With r²SCAN, we obtain for the Ti adatom on FeB-structured TiSi(010) with mixed Si–Ti termination (bulk-truncated surface) (remark: this method missed its lab check on pure metals' adatoms; its lowest form is Ti on Si's site plus Si adatom; uses lower magnetic states in which it wasn't relaxed; this ideal face wouldn't be stable in equilibrium) a migration energy Em for motion across [001] of 1.56 eV, a sum of formation and migration energies for diffusion across [001], stoichiometric composition at 300 °C of 2.55 eV and a saddle-point energy for hopping across [001], referenced to the unreconstructed defect of 0.94 eV.
Calculations on the rutile phase of TiO2 ((110) film strained 50% of the way to the lattice of MoO2, space group Imma, the ideal rutile cell's axes a ≤ b) with LDA (remark: not checked against measurements) yield an a-axis lattice constant of 4.633 Å, a length of lattice vector b of 4.633 Å, a unit-cell dimension c of 2.838 Å, a V_cell/Z of 30.46 Å3 and a maximum absolute deviation of the lattice angles α, β, γ from 90° of 1.2 degrees.
Calculations on an adlayer of atomic Cl on Mo(110) (1.12 nm² cell) with rev-vdW-DF2 yield a mean formation energy per adsorbate at 0.9 per nm², against Cl2(g) of -3.00 eV, a mean formation energy per adsorbate at 3.6 per nm², against Cl2(g) of -3.05 eV, a mean formation energy per adsorbate at 5.3 per nm², against Cl2(g) of -3.01 eV, a mean formation energy per adsorbate at 7.1 per nm², against Cl2(g) of -2.90 eV, a mean formation energy per adsorbate at 8.0 per nm², against Cl2(g) of -2.82 eV and a mean formation energy per adsorbate at 8.9 per nm², against Cl2(g) of -2.73 eV.
With HSE06 ΔSCF on r²SCAN geometries, we obtain for the vacancy-Si pair (V_As–Si_Ga) in zinc-blende gallium arsenide (charge 0, atom: As with 1 Si at 2.46 Å and 3 Ga at 2.46 to 2.47 Å, 2.5 Å from the defect) (remark: such values missed their lab check; one k-point can split like atoms by about 0.3 eV) an As 3d core-level binding energy shift from the defect-free crystal of 0.01 eV.
With scalar-relativistic PBE0, we obtain for an isolated C⁰–Pb⁰ atom pair (lowest-energy state found, with respect to the isolated atoms) (remark: not checked against measurements; lacks spin-orbit coupling, which matters here) a two-body interaction energy at 1.4 Å separation of 7.120 eV, a two-body interaction energy at 1.5 Å separation of 3.241 eV, a two-body interaction energy at 1.6 Å separation of 0.860 eV, a two-body interaction energy at 1.8 Å separation of -1.947 eV and a two-body interaction energy at 2 Å separation of -2.820 eV.
With harmonic transition-state theory on r²SCAN+rVV10//rev-vdW-DF2, we obtain for the reaction Al(C2H5)2(Cp)* → Al(C2H5)(Cp)* + C2H5* on Al/Rh-terminated RhAl(110) (remark: the same calculation in rev-vdW-DF2 missed its lab check on barriers) a base-10 logarithm of the forward reaction rate constant in s⁻¹ at 200 °C of 10.8, a base-10 logarithm of the forward reaction rate constant in s⁻¹ at 300 °C of 11.2, a base-10 logarithm of the forward reaction rate constant in s⁻¹ at 400 °C of 11.5, a log10(k_rev/s⁻¹) at 300 °C, per site at unit coverages of 9.2 and a base-10 logarithm of the reactive sticking coefficient at 300 °C of 0.0.
With r²SCAN+rVV10, we obtain for (001)-oriented polar orthorhombic HfO2 (space group Pca2_1) between short-circuited oxygen-terminated IrO2(100) electrodes (8 cation planes thick, rutile IrO2 strained to fit the film, abrupt single-domain model, polarization counted from cubic fluorite, planes counted from the interface that the polarization points away from) (remark: not checked against measurements; the electrode is strained by up to 5.1%; the film became distorted at an interface) a polar cation–anion off-centring along the film normal in cation layer 2 of 0.12 Å, a polar cation–anion off-centring along the film normal in cation layer 3 of 0.19 Å, a polar cation–anion off-centring along the film normal in cation layer 4 of 0.20 Å, a polar cation–anion off-centring along the film normal in cation layer 5 of 0.20 Å, a polar cation–anion off-centring along the film normal in cation layer 6 of 0.19 Å and a polar cation–anion off-centring along the film normal in cation layer 7 of 0.18 Å.
With HSE06 + Boltzmann transport with a constant mean free path, we obtain for triclinic Mo3Cu2Se4 (P-1) (r2SCAN-relaxed structure, a < b < c) (remark: the same calculation in r2SCAN missed its lab check; the mean Hall coefficient's sign depends on the scattering that is assumed; so anisotropic that a polycrystal's value can lie far from the mean) a direction-averaged initial slope dρ_H/dB of the ordinary Hall resistivity at 295 K (negative if electron-like) of 23.9 ×10⁻¹⁰ m³/C.
With ωB97X-D3(BJ), we obtain for the gas-phase reaction MoO2Br2 + C6H5OH → MoO(OC6H5)(OH)Br2 (second reactant: a molecular model of a phenolic hydroxyl; surface modeled: an oxidised carbon mask, or a resist) a singlet TS entropy relative to isolated reactants (T = 298 K, p = 1 bar) of -177.5 J/(mol K) and a zero-point energy of the singlet transition state relative to the separated reactants of -8.8 kJ mol⁻¹.
With r²SCAN+rVV10, we obtain for single Zn atom on S-deficient freestanding monolayer 1T-ZrS2, with a closest pair of S atoms removed from the top and bottom surfaces (at the top of the penetration barrier) a vertical distance from the sheet midplane of 0.23 Å, a Bader charge on the Zn atom of -0.11 e, a nearest-neighbour Zn–Zr distance of 2.62 Å and an energy penalty for distorting the sheet of 0.34 eV.
Calculations on the aqueous cleavage of the Si-O bond of Si(OH)2F-OSiH3 (a cluster model of SiO2) by two HF (3 further explicit waters, etchant at 1 mol/L, its parts already together, associative path) with ωB97M-V/SMD//B3LYP-D4 (remark: this method missed its lab check) yield a ΔG of the product complex vs. separated reactants (25 °C) of 4.0 kJ mol⁻¹.
With r²SCAN+rVV10, we obtain for the band of the bend of CH bonded to two C and Hf (mixed with the C-C stretch of CH bonded to two C and Hf; the 2nd highest in wavenumber of 5 such; 2 modes per cell) at the reacting site after the step N-H* + HfCp(NMe2)3 → N-Hf(C5H5)(NMe2)2* + HNMe2 on NH2/NH-terminated β-Si3N4(0001) (6.0 NH2 nm⁻², 6.0 NH nm⁻²) (A_cell = 1.5 nm²) (remark: not checked against measurements; the product may have lower forms) an absolute IR intensity A per cell (E-field perpendicular to the surface) of 0.1 km/mol.
Calculations on an In atom (with a share of the trapped electrons; neighbours O at 2.08, 2.09, 2.16 and 2.20 Å; nearest metal In at 2.93 Å; 2.3 Å from the defect) at an O vacancy (charge 0; the missing O was bonded to 2 In and 1 Ga; nearest metals In at 1.8 Å, In at 2.3 Å, Ga at 3.0 Å, Ga at 3.1 Å and Ga at 3.3 Å) in amorphous ternary oxide containing indium and gallium in a mole ratio of 1 to 1 with r²SCAN (remark: such values missed their lab check, which had only other elements; a learned potential made the glass) yield a ¹¹⁵In quadrupole coupling C_Q (eQV_zz/h) of -275 MHz and a quadrupolar asymmetry parameter ηQ of 0.44.
With CCSD(T)//PBE0-D3(BJ), we obtain for the gas-phase reaction Ti(OMe)4(NH3) → Ti(OMe)4 + NH3 (remark: not checked against measurements) a bond strength as the dissociation enthalpy at T = 298 K of 49.6 kJ mol⁻¹.
Calculations on the etch step (*O)3Si(OH) + HI(g) → (*O)3SiI + H2O(g) (HI replacing OH) on α-cristobalite SiO2(101) with 4.9 Q3 silanols per nm² (A = 1.63 nm² per surface cell) with transition-state theory on HSE06-D3(BJ)//r²SCAN+rVV10 (remark: r2SCAN+rVV10 missed its lab check on barriers) yield a log10 of the reaction rate per free site (s⁻¹) from the gas at 1 Torr and 25 °C of -9.7, a log10 of the reaction rate per free site (s⁻¹) from the gas at 1 Torr and 250 °C of -4.7, a log10 of the reaction rate per free site (s⁻¹) from the gas at 1 Torr and 600 °C of -2.0, a log10 k (k in s⁻¹) at 25 °C, starting from the adsorbed state of -4.7, a log10 k (k in s⁻¹) at 250 °C, starting from the adsorbed state of 2.5 and a log10 k (k in s⁻¹) at 600 °C, starting from the adsorbed state of 6.4.
With r²SCAN with semicore states, we obtain for an O atom (bonded to 2 In, 1 Ga and 1 Zn at 1.87 to 2.22 Å) in a-InGaZnO4 (low density, 4.75 g/cc) (quenched structure 4, no defects) (remark: such values missed their lab check; a learned potential made the glass) a C_Q(¹⁷O) of -2.28 MHz.